{"compound": "amorphous Al2O3 with 7.2 OH per nm²", "system": "reaction SiHCl3 → SiHCl2* + Cl*, 1.11 nm² cell", "method": "HSE06-D3(BJ)//r²SCAN+rVV10", "remark": "r2SCAN+rVV10 missed its lab check on barriers; one patch of a glass that a learned potential made; other bonds change too; the slab has a lower form", "transition-state energy (relative to the separated reactants) [eV]": -0.95}
{"compound": "ZrO2 on Al2O3 (both amorphous)", "system": "Zr atom (bonded to 7 O at 2.05 to 2.39 Å; 4.7 Å into the amorphous ZrO2 from the interface) in a stack", "method": "HSE06 ΔSCF", "remark": "atoms' shifts narrowly missed their lab check; one small model of the interface", "core-level Zr 3d binding-energy shift (relative to the mean line inside the amorphous ZrO2) [eV]": 0.17}
{"compound": "a free-standing (100) film of 8 cation layers cut from tetragonal (P42/nmc) HfO2", "system": "indexed on a 3.6 × 3.6 × 5.2 Å cell, with 1 × (3 O replaced by 2 N) on each face per 37 Å² cell", "method": "one-shot HSE06 on r²SCAN+rVV10 orbitals and geometries", "remark": "not checked against measurements; it may have no barrier to the lower form; rough, as the bare film leaves this phase; only metastable", "energy change from the bare film (per 3 O replaced by 2 N, taking up NH3 and giving off H2O, negative if favorable) [eV]": 4.682}
{"compound": "HCl-adsorbed Si(100) (θ = 6.8 HCl/nm², clean starting surface: p(2×2), buckled dimers)", "system": "removal of one surface atom as SiCl2(g), 1.18 nm² cell", "method": "rev-vdW-DF2//r²SCAN+rVV10", "remark": "not checked against measurements; a rebuilt layer, which a real surface needn't reach; an upper bound", "removal energy (at the easiest site found, with any ligands taken from the surface) [eV]": 1.62}
{"compound": "La-doped wurtzite Al0.67Sc0.33N with La on 8.33% of cation sites", "system": "(0001) film at -1% biaxial strain, one quasi-random Al28Sc16La4N48 cell, single domain", "method": "r²SCAN", "remark": "the same calculation in r2SCAN+rVV10 missed its lab check", "piezoelectric constant d33,f of a clamped film (along its normal) [pm/V]": 9.17}
{"compound": "the aqueous cleavage of the Si-H bond of Si(SiH3)3-H (a cluster model of silicon) by water (helped by HF)", "system": "3 further explicit waters, etchant at 1 mol/L, associative path", "method": "ωB97M-V/SMD//B3LYP-D4", "remark": "this method missed its lab check", "Gibbs energy barrier at 25 °C (largest rise from the reactants or any minimum reached first) [kJ/mol]": 140.7, "log10 of the Eyring rate per bond in s⁻¹ (25 °C, 1 mol/L of etchant)": -11.9, "log10 of the second-order Eyring rate constant per bond in L mol⁻¹ s⁻¹ (25 °C, dilute limit)": -11.9}
{"compound": "an O vacancy in amorphous In-Ga oxide (In:Ga = 1:1)", "system": "180-atom sample no. 4", "method": "HSE06 + transition-state theory with r²SCAN prefactors", "remark": "a learned potential made the glass; not checked against measurements; corrected for the glass's own relaxation", "activation energy of the defect's diffusivity (charge +2, 100 to 400 °C) [eV]": 1.57, "log10 of the diffusivity's Arrhenius prefactor in cm²/s (charge +2, 100 to 400 °C)": -1.1}
{"compound": "gas-phase dissociative electron attachment e⁻ + Ni(EtCp)2 → Ni(EtCp) + EtCp⁻", "method": "r²SCAN-D4//ωB97X-D3(BJ)", "remark": "not checked against measurements", "thermochemical threshold energy at 0 K [eV]": 2.24}
{"compound": "magnesium-doped Hf0.5Zr0.5O2, antipolar orthorhombic phase (Pbca), 6.25% of cation sites doped, 3.12% of oxygen sites vacant as compensation", "system": "stress-free, one quasi-random Hf15Zr15Mg2O62 cell", "method": "r²SCAN+rVV10", "effective coordination number of O": 3.4, "mean bond length of O [Å]": 2.133}
{"compound": "the reaction hfac* + NH3* → Hhfac* + NH2* on Ir(211)", "system": "Hhfac: hexafluoroacetylacetone (enol), hfac: hexafluoroacetylacetonate", "method": "optB88-vdW//rev-vdW-DF2", "remark": "not checked against measurements", "reaction energy (each species adsorbed separately) [eV]": -0.18}
{"compound": "gaseous Mo(NEt2)4", "method": "PBE0-D3(BJ)", "Mo-N distance (centre to ligand) [Å]": 1.936, "intrinsic atomic orbital charge on the central Mo [e]": 1.10, "Bader charge on the central Mo [e]": 1.89}
{"compound": "gaseous InClBr", "system": "name: bromochloroindium", "method": "CCSD(T)//ωB97X-D3(BJ)", "remark": "not checked against measurements", "vertical ionization energy [eV]": 8.87, "adiabatic ionization energy [eV]": 7.96, "vertical electron affinity [eV]": 2.78, "adiabatic electron affinity [eV]": 3.36, "anion vertical detachment energy [eV]": 3.77}
{"compound": "alpha-quartz silicon(IV) oxide", "space_group": "No. 154", "system": "tin–vacancy complex (Sn_Si–V_O), net spin 0 μB at charge 0 and 1 μB at charge -1", "method": "HSE", "remark": "such energies were too low in their lab check", "vertical photoionization energy (electron release from charge -1) [eV]": 3.05, "vertical emission energy if radiative (hole capture at charge -1) [eV]": 4.77}
{"compound": "tetragonal GeSi3", "space_group": "No. 115", "system": "nickel interstitial, an ordered alloy", "method": "DD-RSH-CAM", "remark": "a lower state may be missing; less sure for a partly filled d or f shell; this method missed its lab check", "transition level above valence band (+1/0) [eV]": 0.84, "transition level below conduction band (+1/0) [eV]": 0.05}
{"compound": "bare Ru(0001)", "system": "bis(ethylcyclopentadienyl)ruthenium adsorbed on a full inhibitor layer of trimethoxy(propyl)silane (bound by Si(nPr)(OMe)3 → SiC6H15O3* + ½ H2; 1.9 per nm²), 1.57 nm² cell", "method": "transition-state theory on rev-vdW-DF2//r²SCAN+rVV10", "remark": "not checked against measurements; with estimated vibrations", "Arrhenius activation energy of molecular desorption (250 °C) [eV]": 0.64, "log10 of the rate constant of molecular desorption in s⁻¹ (150 °C)": 10.6, "log10 of the rate constant of molecular desorption in s⁻¹ (250 °C)": 12.1, "log10 of the rate constant of molecular desorption in s⁻¹ (350 °C)": 13.1}
{"compound": "gas-phase reaction Al(CH2CHCH2)(CH3)2 → Al(CH3) + CH3CH2CHCH2", "method": "CCSD(T)//PBE0-D3(BJ)", "remark": "the same calculation in ωB97M-V missed its lab check on main-group barriers", "activation enthalpy at 298 K (one step) [kJ/mol]": 249.2}
{"compound": "H2S adsorbed on hydroxylated hexagonal La2O3(0001), with 10.0 OH per nm²", "system": "coverage 0.83 per nm², intact", "method": "RPA+rSE@PBEsol//r²SCAN+rVV10", "remark": "not checked against measurements; one of several forms of this termination; the surface is metastable, as it has a lower form; at best metastable, as a reacted form is lower in r2SCAN+rVV10", "adsorption energy (negative if bound) [eV]": -0.49}
{"compound": "CH2-bridged OSG (SiCOH) with CH2 at 25% of the bridging sites (modeled as Si32C16O48H32)", "system": "reaction Si-C + H2O → Si-OH + H-C of one molecule with one Si-C bond, lowest found in a search over such bonds", "method": "rev-vdW-DF2 on r²SCAN+rVV10 geometries", "remark": "the same calculation in r2SCAN+rVV10 missed its lab check on reaction energies; the glass is a bond-switching model", "reaction energy (from the free gas and the empty glass, negative if favourable) [eV]": -1.05}
{"compound": "amorphous In-Ga-Zn oxide (In:Ga:Zn = 3:1:1)", "system": "O atom (bonded to 4 Zn; 3.07 Å from the defect) at interstitial H (charge +1; as a hydroxyl; nearest metals Zn at 2.4 Å, Zn at 2.4 Å, In at 2.6 Å, Zn at 2.8 Å and Zn at 2.9 Å)", "method": "LAK on r²SCAN geometries", "remark": "such values missed their lab check; a learned potential made the glass", "quadrupole coupling C_Q of ¹⁷O [MHz]": -0.34}
{"compound": "H_i in a-In-Ga-O (In:Ga = 2:1)", "system": "Fermi level at the conduction band minimum, against ½H2", "method": "DD-PBE0", "remark": "a learned potential made the glass; not checked against measurements", "standard deviation over samples of the formation energy at the most stable site (charge +1) [eV]": 0.13, "standard deviation over samples of the formation energy at the most stable site (charge -1, counting only the hydride at -1) [eV]": 0.21}
{"compound": "hexagonal gallium mononitride (GaN)", "space_group": "No. 186", "system": "wurtzite structure, in compression along [2-1-10], other stresses relaxed", "method": "r²SCAN", "transverse strain (perpendicular to the load and to [0001], at 0.8% compressive strain) [%]": 0.3, "transverse strain (perpendicular to the load and to [0001], at 2% compressive strain) [%]": 0.6, "transverse strain (perpendicular to the load and to [0001], at 4% compressive strain) [%]": 1.2, "transverse strain (perpendicular to the load and to [0001], at 6% compressive strain) [%]": 1.9, "transverse strain (perpendicular to the load and to [0001], at 8% compressive strain) [%]": 2.5, "transverse strain (perpendicular to the load and to [0001], at 10% compressive strain) [%]": 3.1}
{"compound": "the gas-phase dissociation SnH(OMe)2⁺ → SnH(OMe)⁺ + OCH3", "method": "ωB97M-V//ωB97X-D3(BJ)", "remark": "not checked against measurements", "dissociation energy at 0 K [eV]": 2.94}
{"compound": "monoclinic ZrO2", "space_group": "P21/c", "system": "interstitial F, in its lowest form at each charge", "method": "r²SCAN", "remark": "not checked against measurements", "lowest principal value of the elastic dipole (positive if it expands the crystal) (charge -1, Fermi level at the valence band top) [eV]": 0.9, "middle principal value of the elastic dipole (positive if it expands the crystal) (charge -1, Fermi level at the valence band top) [eV]": 3.4, "highest principal value of the elastic dipole (positive if it expands the crystal) (charge -1, Fermi level at the valence band top) [eV]": 6.6}
{"compound": "β-Si3N4(0001) with 6.0 NH2 and 6.0 NH per nm²", "system": "N atom (in C2H7AlN; bonded to 2 H and Al; accepting 3 H bonds from N) of the adsorbed product of the step N-AlEt2* + NH3 → N-AlEt(NH2)* + C2H6 (earlier: AlEt3 monomer binds at N-H and loses Et as C2H6), coverage 0.67 per nm²", "method": "r²SCAN ΔSCF on r²SCAN+rVV10 geometries", "remark": "its lab check passed, but had no case like this; the product may have lower forms", "core-level N 1s binding energy (from the vacuum level of the adsorbate-free surface, calibrated to one measured line) [eV]": 401.72, "core-level N 1s binding-energy shift (relative to the substrate's own line) [eV]": 1.30, "initial-state part of the N 1s shift (relative to the substrate's own line) [eV]": 0.32, "final-state (screening) part of the N 1s shift (relative to the substrate's own line) [eV]": 0.98}
{"compound": "monolayer MoS2, with one top S in 16 missing", "system": "etch step Br2(g) → Br (held as an anion, near the surface but with no covalent bond to it) + Br (on 3 Mo) (Br2 breaking its Br-Br bond), 1.40 nm² cell", "method": "HSE06-D3(BJ)//r²SCAN+rVV10", "remark": "not checked against measurements", "reaction energy (from the separated reactants to the product) [eV]": -2.41}
{"compound": "an extra Zn atom in phosphosilicate glass with one P to eight Si", "system": "Fermi level at mid-gap", "method": "PBEsol on r²SCAN geometries", "remark": "not checked against measurements; the glass is a bond-switching model; no lower charge was tried", "most stable charge state [e]": 0.00}
{"compound": "orthorhombic titanium disilicide (TiSi2)", "space_group": "No. 70", "system": "nickel substitutional on titanium, with a the shortest axis and c the longest", "method": "RPBE", "remark": "not checked against measurements", "formation energy relative to that of Ni's most stable site (extreme Ti-rich limit, where a native defect costs no energy) [eV]": 1.72, "formation energy relative to that of Ni's most stable site (extreme Si-rich limit, where a native defect costs no energy) [eV]": 0.00, "formation energy relative to that of Ni's most stable site (chemical potentials midway between their two extremes) [eV]": 0.00}
{"compound": "orthorhombic Ti3Rh5", "space_group": "No. 55", "system": "r2SCAN structure, axes c < a < b", "method": "LAK", "ballistic conductance per area (across the (001) plane) [×10¹⁵ S/m²]": 0.411, "ballistic conductance per area (across the (100) plane) [×10¹⁵ S/m²]": 0.354, "ballistic conductance per area (across the (010) plane) [×10¹⁵ S/m²]": 0.442, "ballistic conductance per area (across the (110) plane) [×10¹⁵ S/m²]": 0.372, "ballistic conductance per area (across the (101) plane) [×10¹⁵ S/m²]": 0.379, "ballistic conductance per area (across the (011) plane) [×10¹⁵ S/m²]": 0.412}
{"compound": "an O vacancy near the interface of SiO2 on 4H-SiC(1-100)", "system": "4.6 Å into the amorphous SiO2 from interface 2, at a site bonded to 2 Si", "method": "HISS", "remark": "one site in one model; the same calculation in HSE06 missed its lab check", "effective correlation energy U (charge 0) [eV]": 1.24, "effective correlation energy U (charge -1) [eV]": 0.54}
{"compound": "isolated neutral C–Ag diatomic system", "system": "lowest electronic state found, head-on collision, by centre-of-mass energy", "method": "scalar-relativistic ωB97M-V", "remark": "not checked against measurements", "distance of closest approach (at 1 eV) [Å]": 1.538, "distance of closest approach (at 3 eV) [Å]": 1.437, "distance of closest approach (at 10 eV) [Å]": 1.255, "distance of closest approach (at 30 eV) [Å]": 1.045, "distance of closest approach (at 100 eV) [Å]": 0.813, "distance of closest approach (at 300 eV) [Å]": 0.620}
{"compound": "additional F atom in a-W2N", "system": "in one cell, at the most stable site, with nearby atoms W 2.14, W 2.29, N 2.39, W 2.51, W 2.61, W 2.70 Å away", "method": "r²SCAN", "remark": "a most stable site has a host atom moved to another place, and a lower one may have been missed; a learned potential made the glass", "vibrational frequency of F in the fixed host (lowest of three modes) [cm⁻¹]": 175, "vibrational frequency of F in the fixed host (middle of three modes) [cm⁻¹]": 306, "vibrational frequency of F in the fixed host (highest of three modes) [cm⁻¹]": 402}
{"compound": "gaseous TiF(NH3)", "system": "name: amminefluorotitanium", "method": "ωB97M-V//ωB97X-D3(BJ)", "remark": "a ground state's spin is unsure", "Ti 4s share of the orbital emptied by vertical ionization [%]": 62, "Ti 3d share of the orbital emptied by vertical ionization [%]": 31, "root-mean-square radius of the orbital emptied by vertical ionization [Å]": 2.0}